Task: estimate the HSE06-D3(BJ)//r2SCAN+rVV10 result for the etch step (*Si)2(*SiCl)Si• + PF5(g) → (*Si)2(*SiCl)SiF + PF4(g) (the dangling bond taking F from PF5) on (2×1)-reconstructed Si(100) surface with each dimer atom capped by a single Cl (1.18 nm² surface cell) (remark: its k-points omit Γ, so the gap may be too wide).
Answer: computed gap of the thin slab with its surface states (before the step) 1.48 eV, highest occupied level of the slab (before the step, relative to vacuum) -6.32 eV, lowest unoccupied level of the slab (before the step, relative to vacuum) -4.84 eV, computed gap of the thin slab with its surface states (at the transition state) 0.63 eV, computed gap of the thin slab with its surface states (after the step, with any gaseous product gone) 1.95 eV and highest occupied level of the slab (after the step, with any gaseous product gone, relative to vacuum) -6.61 eV

Q: What does HSE06-D3(BJ)//r2SCAN+rVV10 give for the reaction O-H* + SiMe4 → O-SiMe3* + CH4 (first ligand exchange) on hydroxylated α-cristobalite SiO2(101) (single silanols, 4.9 OH/nm²) (1.63 nm² supercell)?
A: The computed gap of the thin slab with its surface states (before the step) is 7.75 eV, the highest occupied level of the slab (before the step, relative to vacuum) is -9.20 eV, the lowest unoccupied level of the slab (before the step, relative to vacuum) is -1.44 eV, the computed gap of the thin slab with its surface states (at the transition state) is 6.61 eV, the computed gap of the thin slab with its surface states (after the step, with any gaseous product gone) is 6.86 eV and the highest occupied level of the slab (after the step, with any gaseous product gone, relative to vacuum) is -8.07 eV.